Calculated properties

Q: What does DFT-HSE06 give for Au1 Cd1 F5 (P-1) (-2.25% biaxial strain in the (001) plane)?
A: The calculated band gap Eg is 4.24 eV.

Q: What does DFT (LDA) give for Nb2 S4 Te2 Zr1 (P-3m1)?
A: The electronic DOS in a window of about ±0.2 eV centered on the Fermi energy is 0.638 states/eV per atom.